First-principles data

r²SCAN+U run on MnNiKSbO₆ (space group No. 182) finished: formation energy per atom = -1.75 eV per atom
r²SCAN+rVV10 run on Al₂HgS₄ (space group No. 121) finished: modulus of rigidity = 22 GPa, E-modulus = 56 GPa
DFT-r2SCAN run on Fe3Al3Si2 (space group Pnna), (013) surface (remark: on (013), with the saddle 0.55 eV below the gas) finished: r2SCAN activation energy for NH₃ dissociation from the gas phase = 0.00 eV
derived from r²SCAN, and from the RPA on the lowest face (on RPBE's orbitals, with r²SCAN's relaxation) run on WV (space group No. 74) finished: shear modulus × atomic spacing / surface energy (RPA) = 5.4
r²SCAN+rVV10 run on Sr2Ta2O7 (space group Cmcm) finished: theoretical band gap = 3.46 eV [measured: band gap 4.55 eV (powder)]
DFT-r2SCAN run on In₂Ni₃Sb (space group No. 156) finished: cell volume per atom = 17.1 Å3/atom
DFT-r2SCAN run on MoNbInO₇ (space group No. 147) finished: r2SCAN electronic dielectric constant = 4.04
DFT-r2SCAN run on MgTa₂O₆ (magnesium tantalate) (space group No. 60), interstitial helium (Heᵢ) finished: change in total magnetic moment of the cell on adding one He atom = 0.00 Bohr magnetons
DFT-HSE06 run on SnAu₂MgO₄ (space group No. 10) finished: theoretical band gap = 1.28 eV
DFT-HSE06 run on SrSi4O9 (space group P321) finished: theoretical minimum direct energy gap = 6.63 eV
r²SCAN+rVV10 run on K16Mg15AlTe16SCl15 (space group P1) finished: magnetization M = 0.00 μB per atom
DFT-r2SCAN run on In₇YO₁₂ (space group No. 148) finished: bulk modulus B0 = 171 GPa
G0W0 from r²SCAN (with r²SCAN's spin-orbit coupling added) run on CaNaCs₂H₅ (space group No. 107) finished: theoretical smallest direct gap from G0W0 with spin-orbit coupling = 4.10 eV, theoretical difference between the direct and fundamental band gaps (G0W0+SOC) = 0.00 eV
the study of a defect (r²SCAN, against HSE06's band edges, with one trapped carrier's self-interaction removed) run on Al₂GaAs₂P (space group No. 36), germanium at the arsenic position (Ge_{As}) finished: defect formation enthalpy at mid-gap EF under the growth conditions most favourable to the defect = 0.67 eV
DFT-r2SCAN run on YAg4SnSb2Te8 (space group C2/m), (121) surface (remark: perhaps lowered by a distortion) finished: surface formation energy = 0.34 J m⁻²
DFT-r2SCAN run on Sn₁₂Au₄Pd₁₁IrSb₄ (space group No. 8) finished: bulk modulus B0 = 111 GPa